Task: estimate the r2SCAN+rVV10 result for I-42d SiO2(110) on P63mc ZnO(10-10).
Answer: work of separation 0.777 J/m², shortest distance across 1.65 Å and interface dipole 0.451 eV

Task: estimate the r2SCAN+rVV10 result for Cmcm Ta3N5(001) with a R-3m CdCl2(0001) overlayer.
Answer: work of separation 0.336 J/m², shortest distance across 2.89 Å and interface dipole -0.640 eV

Task: estimate the r2SCAN+rVV10 result for P-3m1 TiS2(0001) with a Fm-3m CaF2(111) overlayer.
Answer: work of separation 0.247 J/m², shortest distance across 2.89 Å and interface dipole -0.0561 eV

Q: What does r2SCAN+rVV10 give for Cmcm Fe3Al2Si4(001) with a P-6m2 WC(10-11) overlayer?
A: The work of separation is 4.27 J/m², the shortest distance across is 1.96 Å and the contact potential is 0.174 eV.

Q: What does r2SCAN+rVV10 give for P-31c Ti3O(0001) on F-43m GaSb(110), fit 3 (remark: this method failed a lab check: work of separation)?
A: The work of separation is 2.54 J/m².

Task: estimate the r2SCAN+rVV10 result for Fm-3m Ca(111) on Pm-3m ScAl3(111).
Answer: work of separation 1.77 J/m², shortest distance across 2.98 Å and contact potential -1.17 eV

Q: What does r2SCAN+rVV10 give for the Ni(001)/La-terminated La2SiO5(010) (X1 oxyorthosilicate type) interface (remark: this method failed a lab check: a work of adhesion's change between two substrates)?
A: The work of separation is 1.29 J/m², the work of adhesion (at most twice the metal's surface energy) is 1.29 J/m² and the contact angle is 124 degrees.

Task: estimate the r2SCAN+rVV10 result for Fm-3m LiI(100) on R-3m KDyS2(10-14).
Answer: work of separation 0.600 J/m², shortest distance across 2.43 Å and interface dipole 0.588 eV